| Crystal | Symmetry | Functional | Result |
|---|---|---|---|
| calcite-type NiCO₃ | - | r²SCAN+U | splitting between the top valence band and the next same-spin band 0.15 eV |
| tetragonal Pd₅Au₄Bi | P4/mmm | r²SCAN | nearest-neighbour bond length d(Pd–Au) 2.79 Å; nearest-neighbour bond length d(Pd–Bi) 2.89 Å |